First-principles data

At the DFT-r2SCAN level, Sc2Cu2P3 in C2/m, monoclinic shows a formation energy of -1.00 eV per atom.